First-principles data

| Crystal | System | Method | Remark | Mean tilt of the tails from the surface normal [degrees] |
|---|---|---|---|---|
| clean AlN(10-10) surface | ordered monolayer of the phosphonic acid C18H39O3P (R-PO(OH)2 → RPO3H* + H*, R = octadecyl, H* on a surface anion), Γ = 2.59 molecules nm⁻², 2/cell | rev-vdW-DF2 | this kind of calculation missed its lab check; such tilts were far too large; protons moved, so the layer isn't quite the equation's product | 62.5 |
| clean NiAl(110) surface | ordered monolayer of the phosphonic acid C6H7O3P (R-PO(OH)2 → RPO3* + H2, R = phenyl), Γ = 4.33 molecules nm⁻², 2/cell | rev-vdW-DF2 | this kind of calculation missed its lab check; such tilts were far too large | 10 |
| rutile SnO$_2$, clean (110) surface | ordered monolayer of the phosphonic acid C12H27O3P (R-PO(OH)2 → RPO3H* + H*, R = dodecyl, H* on a surface anion), Γ = 4.66 molecules nm⁻², 2/cell | rev-vdW-DF2 | this kind of calculation missed its lab check; sensitive to the slab's thickness; such tilts were far too large; not every molecule is bonded to the surface | 37 |
| bare Ir(111) substrate | ordered monolayer of the phosphonic acid C6H6F9O3P (R-PO(OH)2 → RPO3H* + ½ H2, R = 1H,1H,2H,2H-perfluorohexyl), Γ = 3.14 molecules nm⁻², 2/cell | rev-vdW-DF2 | this kind of calculation missed its lab check; such tilts were far too large | 51 |
| β-Mo$_2$N, clean (001) surface | ordered monolayer of the carboxylic acid C9H18O2 (R-COOH → RCOO* + ½ H2, R = octyl), Γ = 3.69 molecules nm⁻², 2/cell | rev-vdW-DF2 | this kind of calculation missed its lab check; r2SCAN+rVV10's magnetism here may be an artefact; such tilts were far too large | 47.5 |